Calculations on the Ta-W-Al compound TaWAl2 (No. 6) with r2SCAN yield a N(E_F) including spin-orbit coupling of 0.37 per eV per atom and a cohesive energy E_c including the spin-orbit interaction of 5.75 eV per atom.
Calculations on Ti4Ta2Ge5 (Ibam) with r2SCAN yield a N(E_F) including spin-orbit coupling of 0.53 per eV per atom.